Calculated properties

| crystal | functional | remark | result |
|---|---|---|---|
| one Ru adatom at the triangular-microfaceted B step of the Re(0001) surface | transition-state theory on r²SCAN+rVV10 | this method missed its lab check on barriers | hopping rate per path for step descent at 25 °C 1.9 s⁻¹; hopping rate per path for step descent at 100 °C 540 s⁻¹; hopping rate per path for step descent at 250 °C 350000 s⁻¹; hopping rate per path for step descent at 400 °C 1.3e+07 s⁻¹ |
| single Zr adatom at a close-packed step of Mo(110) | transition-state theory on RPBE with r²SCAN+rVV10's prefactor | the same calculation in r2SCAN+rVV10 missed its lab check on barriers | hopping rate per path for step descent at 25 °C 9.6e-11 s⁻¹; hopping rate per path for step descent at 100 °C 3.2e-06 s⁻¹; hopping rate per path for step descent at 250 °C 0.45 s⁻¹; hopping rate per path for step descent at 400 °C 320 s⁻¹ |
| one Ag adatom at the triangular-microfaceted B step of the Zn(0001) surface | transition-state theory on PBEsol with r²SCAN+rVV10's prefactor | the same calculation in r2SCAN+rVV10 missed its lab check on barriers; only a scale, as the barrier is under 3 kT | hopping rate per path for step descent at 100 °C 1e+11 s⁻¹; hopping rate per path for step descent at 250 °C 2.3e+11 s⁻¹; hopping rate per path for step descent at 400 °C 3.5e+11 s⁻¹ |
| single Zn adatom at a close-packed step of Ta(110) | transition-state theory on r²SCAN+rVV10 with PBEsol's prefactor | this method missed its lab check on barriers; the program warned about an electronic state; the slab's magnetism may be an artefact | hopping rate per path for step descent at 25 °C 14000 s⁻¹; hopping rate per path for step descent at 100 °C 580000 s⁻¹; hopping rate per path for step descent at 250 °C 4e+07 s⁻¹; hopping rate per path for step descent at 400 °C 4.3e+08 s⁻¹ |
| lone Rh adatom at a square-microfaceted A step on Hf(0001) | transition-state theory on PBEsol | the same calculation in r2SCAN+rVV10 missed its lab check on barriers | hopping rate per path for step descent at 25 °C 0.017 s⁻¹; hopping rate per path for step descent at 100 °C 12 s⁻¹; hopping rate per path for step descent at 250 °C 21000 s⁻¹; hopping rate per path for step descent at 400 °C 1.3e+06 s⁻¹ |
| a single Mo adatom at a B step (with a triangular microfacet) of Ag(111) | transition-state theory on RPBE with r²SCAN+rVV10's prefactor | the same calculation in r2SCAN+rVV10 missed its lab check on barriers; the adatom is metastable, as it's lower once it enters or rearranges the surface | hopping rate per path for step descent at 25 °C 560000 s⁻¹; hopping rate per path for step descent at 100 °C 1.1e+07 s⁻¹; hopping rate per path for step descent at 250 °C 3.1e+08 s⁻¹; hopping rate per path for step descent at 400 °C 2e+09 s⁻¹ |
| a single Ir adatom at a B step (with a triangular microfacet), with Co in every second site of its edge, of Ir(111) | transition-state theory on r²SCAN+rVV10 with PBEsol's prefactor | this method missed its lab check on barriers; the adatom is metastable, as it's lower once it enters or rearranges the surface; the added element's arrangement is assumed | hopping rate per path for step descent at 25 °C 0.23 s⁻¹; hopping rate per path for step descent at 100 °C 91 s⁻¹; hopping rate per path for step descent at 250 °C 82000 s⁻¹; hopping rate per path for step descent at 400 °C 3.6e+06 s⁻¹ |
| single Ag adatom at a close-packed step of Rh(100) | transition-state theory on r²SCAN+rVV10 with PBEsol's prefactor | this method missed its lab check on barriers; the program warned about an electronic state; the slab's magnetism may be an artefact | hopping rate per path for step descent at 25 °C 0.20 s⁻¹; hopping rate per path for step descent at 100 °C 85 s⁻¹; hopping rate per path for step descent at 250 °C 86000 s⁻¹; hopping rate per path for step descent at 400 °C 4e+06 s⁻¹ |